Calculated properties

r²SCAN molecular dynamics predicts that a recoiling Al atom in AlSb (F-43m) (bonded to 4 Sb, 144-atom cell at 0 K, kicked about 3° off [110], 38° from pointing at a bonded neighbour, on a line that passes 0.2 Å from the Al atom 4.4 Å ahead) (remark: not checked against measurements; the damage lies in a narrow window, as a stronger kick left none; from the kinematics of one head-on collision with a free atom) has a minimum Xe ion energy to give the threshold recoil (for any lasting damage) of 20.2 eV and a minimum electron energy to give the threshold recoil (for any lasting damage) of 125 keV.
transition-state theory with Eckart tunneling on r²SCAN-D4//ωB97X-D3(BJ) predicts that the bimolecular gas-phase exchange IrCl3 + SiH2Cl2 → IrHCl2 + SiHCl3 (remark: not checked against measurements; overstated, as the saddle lies below the reactants; strong spin-orbit coupling is left out) has a log10 of the rate constant in cm³ molecule⁻¹ s⁻¹ (100 °C, high-pressure limit) of -9.6, a log10 of the rate constant in cm³ molecule⁻¹ s⁻¹ (200 °C, high-pressure limit) of -9.5, a log10 of the rate constant in cm³ molecule⁻¹ s⁻¹ (300 °C, high-pressure limit) of -9.5 and a log10 of the rate constant in cm³ molecule⁻¹ s⁻¹ (400 °C, high-pressure limit) of -9.5.
ωB97X-D3(BJ) predicts that the first-order saddle point of the gas-phase silylation reaction Ti(N(CH3)2)4 + SiH2Cl2 -> Ti(N(CH3)2)3(SiHCl2) + HN(CH3)2 (singlet path, step 2 of 2) has a H-N distance (bond that the reaction forms) of 1.02 Å and a H-N Mayer bond order (bond that the reaction forms) of 0.89.
PBE0-D3(BJ)/SMD//B3LYP-D4 predicts that the aqueous cleavage of the Hf-O bond of Hf(OH)3-OY(OH)2(H2O) (a cluster model of doped or mixed HfO2) by OH⁻ (3 further explicit waters, etchant at 1 mol/L, hydrolysis) (remark: this method missed its lab check; the change with temperature is unreliable; the metal has fewer neighbors than in many solids, so may react far more easily than its film; the metal may hold too few waters; ωB97M-V's barriers on metals are below measured ones; forms with a further bridge, which can be much lower, were left out) has a log10 of the Eyring rate per bond in s⁻¹ (80 °C, 1 mol/L of etchant) of 4.7.
r2SCAN meta-GGA predicts that Ge replacing Y paired with Ca replacing Y in C-type yttria (charge 0, on the Y site with 6 O at 2.25 to 2.33 Å) has a Bader charge of O (one atom 1.0 Å from the defect's centre) of -1.38 e, a Bader charge of O (one atom 2.6 Å from the defect's centre) of -1.41 e, a Bader charge of O (mean over 2 atoms 2.7 Å from the defect's centre) of -1.44 e, a Bader charge of O (one atom 2.9 Å from the defect's centre) of -1.46 e, a Bader charge of O (one atom 3.0 Å from the defect's centre) of -1.47 e and a Bader charge of O (one atom 3.3 Å from the defect's centre) of -1.43 e.
r²SCAN on HSE06 geometries predicts that Li on Mg's site next to Na on Mg's site in MgO (Fm-3m) (charge -1, spin 1/2, about Cs symmetry, nucleus: Mg with 6 O at 2.03 to 2.12 Å, 2.11 Å from the atom with the most spin) (remark: HSE06, which gave the structure, may spread the hole too far; the isotropic part lacks core polarization) has an isotropic ²⁵Mg hyperfine coupling a of 3.52 MHz and an axial ²⁵Mg hyperfine coupling b (A∥ = a + 2b) of -0.48 MHz.
r2SCAN meta-GGA gives an O atom (of a hydroxyl; neighbours In at 2.19 Å (which has 5 O), In at 2.28 Å (6 O), In at 2.32 Å (5 O); H at 0.978 Å; 0.98 Å from the defect) at interstitial H (charge -1; as a hydroxyl; nearest metals In at 2.4 Å, In at 2.7 Å, In at 2.7 Å, In at 3.3 Å and In at 3.4 Å) in amorphous In-Zn oxide (In:Zn = 2:1) (remark: not checked against measurements; a learned potential made the glass; it may ionize in a larger cell; metals trap two of the electrons, and in HSE06 such forms are almost never as stable as charge +1; without the cell's charged background, about 0.2 eV higher per unit of positive charge; with the core hole its sign may differ) an initial-state O 1s binding-energy shift (relative to its element's mean in the defect-free film) of 1.05 eV and an initial-state O 1s binding-energy shift (relative to the same atom without the defect) of 1.61 eV.
DFT (PBEsol) predicts that defect-free CsCl-type RhAl (pulled normal to (111) at 0 K with the lateral lattice held and no shear, in its smallest cell, which allows no slip) (remark: not checked against measurements) has an ideal tensile strength (the highest normal stress) of 30.3 GPa.
rev-vdW-DF2//r²SCAN+rVV10 predicts that the reaction O-H* + AlMe3 → O-AlMe2* + CH4 (first ligand exchange) on GaAs(110), with one OH on each top Ga and one H on each top As (1.35 nm² cell) (remark: r2SCAN+rVV10 missed its lab check on barriers) has an activation barrier (from the adsorbed state) of 0.75 eV, a transition-state energy (relative to the separated reactants) of -0.64 eV and a reverse barrier (from the adsorbed products) of 2.04 eV.
transition-state theory on RPBE with PBEsol's prefactor gives In_1 on Rh(110) (remark: the same calculation in r2SCAN+rVV10 missed its lab check on barriers; the prefactor is assumed, and may be tenfold off) a rate per path of exchange with a surface atom (25 °C) of 0.10 s⁻¹, a rate per path of exchange with a surface atom (100 °C) of 46 s⁻¹, a rate per path of exchange with a surface atom (250 °C) of 50000 s⁻¹ and a rate per path of exchange with a surface atom (400 °C) of 2.4e+06 s⁻¹.
RPBE//rev-vdW-DF2 gives the SiH2CH3–H bond-breaking step SiH3CH3* → SiH2CH3* + H* on Si-terminated Mo3Si(110) with 7.4 CH3 nm⁻² preadsorbed (1.35 nm² cell) (remark: not checked against measurements; the layer rearranges into a higher form than its reference, and a lower one may exist; the layer rearranges into a lower form than its reference; the layer has a lower arrangement that the search missed) a reaction energy (each species adsorbed separately) of -0.53 eV.
rev-vdW-DF2//r²SCAN+rVV10 predicts that a neutral Ge atom on Al's site in clean AlSb (110) (1.61 nm² cell) (remark: r2SCAN+rVV10 missed its lab check) has a segregation energy from the sixth atomic layer to the top atomic layer (negative if favourable) of -0.53 eV, a segregation energy from the sixth atomic layer to the second atomic layer (negative if favourable) of -0.11 eV, a segregation energy from the sixth atomic layer to the third atomic layer (negative if favourable) of -0.14 eV and a segregation energy from the sixth atomic layer to the fourth atomic layer (negative if favourable) of -0.02 eV.
r²SCAN+rVV10 predicts that an N atom (in C8H24N4Ta; bonded to 2 C and Ta; one of 4 alike) of the adsorbed product of the step O-H* + Ta(NMe2)5 → O-Ta(NMe2)4* + HNMe2 on dimerized Ge(100) (2×1) fully covered by OH/H pairs, one per dimer, with the OH groups in line along one side of the row (coverage 0.78 per nm²) (remark: the product may have lower forms) has a shortest bond length N-C of 1.45 Å, a longest bond length N-C of 1.46 Å, a bond length N-Ta of 1.98 Å and a height above the adsorbate-free surface's top heavy atom of 2.1 Å.
PBEsol ΔSCF on r²SCAN+rVV10 geometries gives a surface Ru atom (bonded to 9 Ru, and to C of the adsorbate; 1.2 Å below the adsorbate-free surface's top heavy atom) beside reacted Hf(MeCp)2Me(OMe) (split into C13H17HfO (on O) and CH3 (on Ru)) on Ru(0001) slab with an ordered (2×2) overlayer of O adatoms in threefold hcp positions (¼ monolayer) (coverage 0.57 per nm²) (remark: its lab check passed, but had no case like this; other products may be lower) a core-level Ru 3d5/2 binding energy (from the Fermi level, calibrated to one measured line) of 279.67 eV and a core-level Ru 3d5/2 binding-energy shift (relative to the substrate's own line) of -0.32 eV.
LAK on r²SCAN geometries gives an O atom (bonded to 4 Zn; 2.99 Å from the defect) at an O vacancy (charge +2; the missing O was bonded to 1 In and 4 Zn; nearest metals Zn at 2.0 Å, Zn at 2.1 Å, Zn at 2.3 Å, In at 2.4 Å and Zn at 3.0 Å) in indium zinc oxide (amorphous, 1 In per 3 Zn) (remark: such values missed their lab check; a learned potential made the glass; includes a lasting rearrangement of the glass; the sign means little, as η is near 1) a quadrupole coupling C_Q of ¹⁷O of -2.40 MHz.
DD-r²SCAN predicts that Fe replacing Zn in zinc telluride (F-43m, #216) (net spin 4 μB at charge 0 and 3 μB at charge -1) (remark: such values missed their lab check) has a vertical emission energy if radiative (electron capture at charge 0) of 0.50 eV, a vertical photoionization energy (electron release from charge -1) of 0.78 eV, a vertical emission energy if radiative (hole capture at charge -1) of 1.71 eV and a vertical photoionization energy (hole release from charge 0) of 1.99 eV.
r2SCAN meta-GGA predicts that Co replacing Y in trigonal yttrium oxyfluoride has a distance from the Co atom to its nearest neighbour, O (charge -2) of 1.92 Å, a displacement of the Co atom from the lattice site (charge -2) of 1.02 Å, a distance from the Co atom to its nearest neighbour, O (charge -3) of 1.96 Å and a displacement of the Co atom from the lattice site (charge -3) of 1.27 Å.
DD-PBE0 on HSE06 geometries predicts that Co replacing Ti in rutile titanium dioxide (charge +2, spin 3/2, about Cs symmetry, nucleus: O with 1 Co at 1.83 Å and 2 Ti at 2.17 to 2.20 Å, with the most spin, mean of 2 alike) (remark: a lower, rearranged state exists) has an isotropic ¹⁷O hyperfine coupling a of -13.4 MHz, an axial ¹⁷O hyperfine coupling b (A∥ = a + 2b) of -36.0 MHz, a quadrupole coupling eQVzz/h of ¹⁷O of -8.65 MHz and a net spin on the atom (in its Voronoi cell) of 0.705 electrons.
DFT-LDA gives monolayer NbOClI in the NbOI2 structure with alternating Cl and I bridges and metal–metal dimers across the Cl bridges (in a form with no polar shift, on the polar form's lattice) (remark: not checked against measurements; it has no polar well) an energy relative to the polar form of 0.0 meV per 8-atom cell.
r²SCAN with semicore states predicts that an In atom (bonded to 5 O at 2.06 to 2.27 Å) in indium gallium oxide (amorphous, 3 In per 1 Ga) (defect-free, quenched sample 8) (remark: such values missed their lab check, which had only other elements; a learned potential made the glass) has a quadrupole coupling C_Q of ¹¹⁵In of 426 MHz.
rev-vdW-DF2 predicts that atomic I adsorbed on Al-terminated θ-CuAl2(001) precovered with 19.2 H per nm² (1.46 nm² cell) (remark: the layer rearranges into a higher form than its reference, and a lower one may exist) has a shortest bond from adsorbate I to surface Al of 2.72 Å.
r²SCAN+rVV10 gives a slab model of the monoclinic Hf0.5Zr0.5O2 (-111) surface (P21/c, free-standing, 6 cation layers) (Hf and Zr in alternate planes, with 2 H2O taken up on each face, doped with 2 N for O and 1 O vacancy per 44 Å² cell, dopants in the middle layers) (remark: not checked against measurements) a mean number of cations bound to N of 4, a mean bond length of N of 2.130 Å, a mean Bader charge of N of -1.69 e, a shortest distance from O vacancy to N of 2.24 Å, a shortest distance from N to N of 3.70 Å and a mean change in the bond vectors far from the dopants of 0.03 Å.
RPBE + transition-state theory with a kT/h prefactor predicts that a Si dangling bond (backed by three O) near the interface of SiO2 on Si(001) (3.1 Å into the amorphous SiO2 from interface 1, total charge 0, reaction: Si• + HF → Si-F + H) (remark: one path at one site in one model; the products have a lower arrangement; not checked against measurements) has a log10 of the zero-point-corrected reverse rate per second (at 125 °C) of -5.8 and a log10 of the zero-point-corrected reverse rate per second (at 400 °C) of 2.1.
r2SCAN meta-GGA predicts that an added Co atom in a-Nb2O5 (mean over cells' lowest sites) (remark: not checked against measurements; a learned potential made the glass; charge or spin leaves the guest in some cells; an electronic state is unsure) has a transition level above valence band (+1/0) of 2.94 eV.